Simulation summary

formula, space group, case, functional, result
tetragonal Ti2CuSb3, No. 115, (001) face, DFT-PBEsol, surface energy σ 0.84 J/m2
monoclinic Al2SeS2, No. 9, -, r2SCAN+rVV10, crystallographic density Dx 2.92 g cm⁻³; energy relative to competing phases 20 meV per atom; cohesive energy of the solid 4.42 eV atom⁻¹